First-principles data

crystal; symmetry; functional; extinction coefficient k of the film at 365 nm; index of refraction of the film at 365 nm
C15 Laves phase BaPt2; -; r2SCAN, with independent particles; 2.09; 2.59
NpCo2Ge2; I4/mmm; r2SCAN, with independent particles; 1.88; 2.62
DyMg3; Fm-3m; r2SCAN+rVV10, with independent particles; 2.98; 1.66
ScAu2; I4/mmm; r2SCAN, with independent particles; 1.78; 2.61
ZnGaPS; R3m; r2SCAN with the gap of HSE06, with independent particles; 0.19; 3.34
Heusler-type trimanganese silicide; -; r2SCAN, with independent particles; 3.58; 3.91
ScNi4Sn; F-43m; r2SCAN, with independent particles; 2.86; 2.25
hexagonal ditantalum nitride; P-31m; r2SCAN, with independent particles; 2.69; 3.00
6H-LiBa3Ir2O9; -; r2SCAN with the gap of HSE06, with independent particles; 0.72; 1.94
beta-magnesium silicide; -; r2SCAN+rVV10 with the gap of HSE06, with independent particles; 5.03; 4.16
Tb4CS2; Cmmm; r2SCAN, with independent particles; 1.31; 2.16
TiCrRh2B2; P-62m; r2SCAN, with independent particles; 3.26; 2.95
Sc2TaC2; P-3m1; r2SCAN, with independent particles; 1.68; 2.72
NaSr7; Fm-3m; r2SCAN, with independent particles; 1.48; 0.58
Mn2FeSn3; Cmmm; r2SCAN, with independent particles; 2.75; 2.54
V3(P2O7)2; P2_1/c; r2SCAN+U, with independent particles; 0.19; 1.89
Pu6In2C; Fm-3m; r2SCAN, with independent particles; 2.18; 2.33
CaPtIn; Pnma; r2SCAN, with independent particles; 2.43; 1.73
Sc7As3Te6; C2/m; r2SCAN+rVV10, with independent particles; 1.98; 2.77
Mo5As4; I4/m; r2SCAN, with independent particles; 2.88; 3.20
wurtzite lithium chloride; -; r2SCAN+rVV10 with the gap of HSE06, with independent particles; 0.00; 1.63
Zr4BN3; Pm-3m; r2SCAN, with independent particles; 1.45; 2.28
Ta10Al6B; P-31m; r2SCAN, with independent particles; 2.58; 2.50
Ca2V3O8; C2/m; r2SCAN+U with the gap of HSE06, with independent particles; 0.33; 2.20